First-principles data

Task: estimate the PBE0-D3(BJ)//ωB97X-D3(BJ) result for electron-impact ion-pair formation from gas-phase Mo(C6H6)(CO) producing Mo(CO)⁻ and C6H6⁺ (remark: not checked against measurements; the double hybrid and the other functionals disagree; a ground state's spin is unsure).
Answer: thermochemical threshold at 0 K 10.86 eV

Task: estimate the CCSD(T)//ωB97X-D3(BJ) result for the gas-phase EI fragmentation WOS2 + e⁻ → [WS2]⁺ + O + 2e⁻ (remark: not checked against measurements; some of this molecule's thresholds have a large triples correction).
Answer: thermochemical threshold at 0 K 14.51 eV

Q: What does ωB97M-V//ωB97X-D3(BJ) give for the fragmentation of an isolated TiF3(NH3) molecule into TiF3⁻ and NH3 upon electron attachment (remark: not checked against measurements)?
A: The thermochemical threshold at 0 K is -0.04 eV.

Task: estimate the ωB97M-V//ωB97X-D3(BJ) result for the gas-phase EI fragmentation MoO2I2 + e⁻ → [MoOI2]⁺ + O + 2e⁻ (remark: not checked against measurements).
Answer: thermochemical threshold at 0 K 14.52 eV

Q: What does PBE0-D3(BJ)//ωB97X-D3(BJ) give for the gas-phase dissociative ionization e⁻ + CrO2Br → CrOBr⁺ + O + 2 e⁻ (remark: not checked against measurements; a ground state's spin is unsure)?
A: The thermochemical threshold at 0 K is 13.36 eV.

Q: What does PBE0-D3(BJ)//ωB97X-D3(BJ) give for the dissociative (e,2e) reaction of gas-phase SO2F leading to neutral SOF and the O⁺ ion (remark: not checked against measurements)?
A: The thermochemical threshold at 0 K is 17.51 eV.

Task: estimate the PBE0-D3(BJ)//ωB97X-D3(BJ) result for electron-impact ion-pair formation from gas-phase HOCH2CH2OH giving rearranged HOCH2CH2O⁺ and H⁻ (parent molecule: ethylene glycol) (remark: not checked against measurements).
Answer: thermochemical threshold at 0 K 10.18 eV

Q: What does CCSD(T)//ωB97X-D3(BJ) give for the gas-phase ion-pair formation e⁻ + BCl2(SMe) → BCl(SMe)⁺ + Cl⁻ + e⁻ (remark: not checked against measurements)?
A: The thermochemical threshold at 0 K is 8.39 eV.

Q: What does ωB97M-V//ωB97X-D3(BJ) give for the electron-impact fragmentation of CrOCl3 gas into the cation CrOCl2⁺ and the atomic anion Cl⁻ (remark: not checked against measurements)?
A: The thermochemical threshold at 0 K is 9.11 eV.

Task: estimate the ωB97M-V//ωB97X-D3(BJ) result for the gas-phase dissociative ionization e⁻ + B(CH2tBu)Cl2 → B(CH2tBu)Cl + Cl⁺ + 2 e⁻ (remark: not checked against measurements).
Answer: thermochemical threshold at 0 K 18.21 eV

Task: estimate the PBE0-D3(BJ)//ωB97X-D3(BJ) result for the gas-phase dissociative electron attachment e⁻ + TiF4(NCMe) → TiF3(NCMe) + F⁻ (NCMe: acetonitrile) (remark: not checked against measurements).
Answer: thermochemical threshold at 0 K 2.01 eV

Q: What does CCSD(T)//ωB97X-D3(BJ) give for dissociative electron capture by gaseous AlCl2Br to give AlClBr + Cl⁻ (remark: not checked against measurements)?
A: The thermochemical threshold at 0 K is 1.41 eV.

Task: estimate the PBE0-D3(BJ)//ωB97X-D3(BJ) result for the fragmentation of an isolated Ni(CO)3 molecule into Ni(CO)2⁻ and CO upon electron attachment (remark: not checked against measurements; the double hybrid and the other functionals disagree).
Answer: thermochemical threshold at 0 K 0.78 eV

Q: What does B2GP-PLYP-D3(BJ)//ωB97X-D3(BJ) give for the gas-phase dissociative ionization e⁻ + SnMe2(iPr) → SnMe(iPr) + CH3⁺ + 2 e⁻ (remark: not checked against measurements)?
A: The thermochemical threshold at 0 K is 11.42 eV.

Task: estimate the r²SCAN-D4//ωB97X-D3(BJ) result for the gas-phase dissociative electron attachment e⁻ + 2-C5F8 → CF3CF2CCCF2 + F⁻ (parent molecule: octafluoro-2-pentyne) (remark: not checked against measurements).
Answer: thermochemical threshold at 0 K 1.32 eV

Task: estimate the r²SCAN-D4//ωB97X-D3(BJ) result for the gas-phase electron-impact dissociative ionization e + TaCl5(NH3) → TaCl5⁺ + NH3 + 2e (remark: not checked against measurements).
Answer: thermochemical threshold at 0 K 11.24 eV

Task: estimate the B2GP-PLYP-D3(BJ)//ωB97X-D3(BJ) result for the gas-phase dissociative ionization e⁻ + AlMe2(nBu) → AlMe2⁺ + nBu + 2 e⁻ (remark: not checked against measurements).
Answer: thermochemical threshold at 0 K 9.38 eV

Task: estimate the PBE0-D3(BJ)//ωB97X-D3(BJ) result for the gas-phase ion-pair formation e⁻ + W(OMe)2 → W(OMe)⁺ + OCH3⁻ + e⁻ (remark: not checked against measurements; a ground state's spin is unsure).
Answer: thermochemical threshold at 0 K 10.48 eV

Q: What does PBE0-D3(BJ)//ωB97X-D3(BJ) give for the gas-phase electron-impact dissociative ionization e + WCl5(AsH3) → WCl5⁺ + AsH3 + 2e (remark: not checked against measurements)?
A: The thermochemical threshold at 0 K is 9.11 eV.

Q: What does PBE0-D3(BJ)//ωB97X-D3(BJ) give for the N2⁺ + Ru(CO)4 + 2e⁻ fragmentation channel of gas-phase Ru(CO)4(N2) under electron impact (remark: not checked against measurements)?
A: The thermochemical threshold at 0 K is 16.10 eV.

Task: estimate the PBE0-D3(BJ)//ωB97X-D3(BJ) result for the fragmentation of an isolated Mo(C6H6)(CO) molecule into Mo(CO)⁻ and C6H6 upon electron attachment (remark: not checked against measurements; the double hybrid and the other functionals disagree; a ground state's spin is unsure).
Answer: thermochemical threshold at 0 K 1.81 eV

Task: estimate the r²SCAN-D4//ωB97X-D3(BJ) result for the gas-phase dissociative electron attachment e⁻ + AlF3(SMe2) → AlF3⁻ + Me2S (remark: not checked against measurements).
Answer: thermochemical threshold at 0 K 0.29 eV

Task: estimate the CCSD(T)//ωB97X-D3(BJ) result for the gas-phase dissociative ionization e⁻ + tBuI → tBu⁺ + I + 2 e⁻ (parent molecule: tert-butyl iodide).
Answer: thermochemical threshold at 0 K 9.10 eV

Task: estimate the ωB97M-V//ωB97X-D3(BJ) result for the gas-phase dissociative electron attachment e⁻ + SnMeI3 → SnMeI2 + I⁻ (remark: not checked against measurements).
Answer: thermochemical threshold at 0 K -0.46 eV